Q: What does optB86b-vdW give for RuFeAl₂ (No. 123)?
A: The density of states within about 0.2 eV of the Fermi level is 0.959 states/eV per atom, the mean Fermi velocity is 3.431 10⁵ m/s and the spin polarisation near the Fermi level is -47.90 %.

Q: What does r2SCAN give for PbSi₃ (No. 12) (remark: doubtful)?
A: The density of states within about 0.2 eV of the Fermi level is 0.032 states/eV per atom.

Task: estimate the SCAN result for RhAgCd2 (Fm-3m).
Answer: density of states within about 0.2 eV of the Fermi level 0.431 states/eV per atom and mean Fermi velocity 7.590 10⁵ m/s

Task: estimate the rev-vdW-DF2 result for cubic lanthanum dihydride.
Answer: density of states within about 0.2 eV of the Fermi level 0.292 states/eV per atom, mean Fermi velocity 5.500 10⁵ m/s, shear modulus (Hill average) 34.05 GPa, Young's modulus (Hill average) 87.88 GPa, elastic constant C11 96.17 GPa and elastic constant C12 56.85 GPa

Q: What does SCAN give for β-nickel diarsenide (biaxial ε_∥ = +1.6%, (001) plane)?
A: The density of states within about 0.2 eV of the Fermi level is 0.385 states/eV per atom.

Task: estimate the WC result for TaNbCN (No. 160).
Answer: density of states within about 0.2 eV of the Fermi level 0.294 states/eV per atom and mean Fermi velocity 7.780 10⁵ m/s

Task: estimate the PBE result for Fe₃Co₂Ni (No. 123).
Answer: density of states within about 0.2 eV of the Fermi level 1.079 states/eV per atom, spin polarisation near the Fermi level -71.46 % and largest spin moment on one atom 2.784 μB

Q: What does TPSS give for Si7C (P-43m)?
A: The density of states within about 0.2 eV of the Fermi level is 0.038 states/eV per atom.